{"compound": "B2Al4P5As", "space_group": "P3m1", "method": "LDA", "electron effective mass m* [m₀]": 0.39}